Calculations on a thin film exposing the (110) face of Ca3Ga4Si2 (about 8 Å thick (on the ordered crystal's own axes), with Li for the outermost Ca) with DFT (PBEsol) yield a mean distance to the nearest neighbour of 2.582 Å, a height between the outermost atoms of 6.037 Å and a distance from a replaced site to the nearest atom of the rest of the film of 2.622 Å. Calculations on the (100) GaInSrZn2 surface [Imm2] (8.7 Å film) with hybrid DFT (HSE06) yield a calculated band gap of 0.00 eV. With DFT (PBEsol), we obtain for a neutral missing indium atom (v_In) in ordered In0.5Ga0.375Al0.125Se [P-42m] (32-atom cell, from the pure elements) (remark: doubtful: a reported test of magnetic order or of stability may not show what is said of it) a formation energy of 0.88 eV. Calculations on the neutral niobium self-interstitial (Nb_i) in CaNb3O8 [Cm] (36-atom cell) with hybrid DFT (HSE06) yield a density of states within about 0.4 eV of the Fermi level of 0.258 states/eV per atom. Calculations on a neutral Ir vacancy in Ru2IrNiAl4 [R-3m] (32-atom cell) with DFT (PBEsol) yield a density of states within about 0.4 eV of the Fermi level of 0.244 states/eV per atom. With hybrid DFT (HSE06), we obtain for AuLa5Sn2 [Pbam] a density of states within about 0.4 eV of the Fermi level of 0.679 states/eV per atom. With r2SCAN+rVV10, we obtain for a nanosheet of ClCrO [Pmmn] (1 layer) an electron affinity of 4.94 eV. Calculations on a neutral molybdenum-on-vanadium antisite (Mo_V) in F6MoV [R-3] (32-atom cell) with hybrid DFT (HSE06) (remark: doubtful: two programs disagree under PBEsol) yield a calculated widest gap near the Fermi level of 1.997 eV and a net spin moment of the cell of 21 μB. Calculations on a neutral Cu vacancy (4-fold site) in Sr2AgCu3As4 [P-4m2] (30-atom cell) with DFT (r2SCAN) yield a mean outward shift of the defect site's first shell of neighbours of 0.117 Å and a largest shift of a host atom of 0.133 Å. Calculations on the (010) In2MgPdPt2Zr3 surface [Amm2] (6.5 Å film) with DFT (PBEsol) yield a density of states within about 0.2 eV of the Fermi level of 1.116 states/eV per atom. With hybrid DFT (HSE06), we obtain for a neutral Kr interstitial in BeZnTe2 [Pmc21] (32-atom cell) a largest shift of a host atom of 0.221 Å. Calculations on substitutional manganese on the zirconium site (Mn_Zr) (12-fold site) in Te4Zr5 [I4/m] (1 in 15) with DFT (LDA) yield a density of states within about 0.4 eV of the Fermi level of 0.676 states/eV per atom, a spin polarisation near the Fermi level of -5.50 %, a net spin moment of the cell of 2.939 μB and a largest spin moment on one atom of 3.778 μB. Calculations on a (110) film of Ta3Nb4Rh (about 9 Å thick, with Zr for the outermost Nb) with DFT (PBEsol) yield a density of states within about 0.2 eV of the Fermi level of 1.284 states/eV per atom. Calculations on substitutional copper on the nickel site (Cu_Ni) in CaNi2Zn3 [P6/mmm] (1 in 12) with N12 (remark: doubtful: it includes the strain energy of another functional's geometry) yield a substitution energy of 0.41 eV. Calculations on the (11-20) surface of TlSbTeO6 [P312] (5.3 Å film) with EV93 yield an ionization energy of 6.12 eV. With evGW@r2SCAN, we obtain for Se substituting for Te (site 1 of 2) in MgCdTe2 [Pmc21] (12.5% Se) a calculated widest gap near the Fermi level of 2.443 eV and a calculated gap between filled and empty levels of 2.443 eV. Calculations on a neutral missing nickel atom (v_Ni) (next to 8 Al and 4 Ni) in Al5Ni3PtTi [P1] (30-atom cell, from the pure elements) with BEEF-vdW (remark: doubtful: it includes the strain energy of another functional's geometry) yield a formation energy of 1.32 eV. Calculations on the (001) B1 CeSb surface (12.5 Å film) with PBEsol+SOC yield a surface energy of 0.68 J/m2. With OFR2, we obtain for Nb5W [Cmmm] a density of states within about 0.4 eV of the Fermi level of 1.226 states/eV per atom. With vdW-DF2, we obtain for the (010) surface of Rb2CdSbH [P21/m] (9.4 Å film) (remark: doubtful: it includes the strain energy of another functional's geometry) a surface energy of 0.30 J/m2. Calculations on Al substituting for Cr in Cr2MoVN4 [P-6m2] (12.5% Al) with DFT (r2SCAN) (remark: doubtful: the cells may be in different spin or electronic states, so their differences needn't come from the stated change) yield a density of states within about 0.4 eV of the Fermi level of 0.375 states/eV per atom and a net spin moment of the cell of 14.04 μB. With r2SCAN+rVV10, we obtain for MgO3Zn2 [Amm2] a lattice constant a of 4.315 Å, a lattice constant b of 3.451 Å and a lattice constant c of 17.89 Å. With r2SCAN+D3(BJ)-ATM, we obtain for the (110) Sn5Te6 surface [C2/m] (18.6 Å film) a surface energy of 0.30 J/m2. Calculations on the (11-20) CoO6PbRu surface [P312] (10.1 Å film) with DFT (r2SCAN) (remark: doubtful) yield a net magnetic moment of 0.11 μB/atom.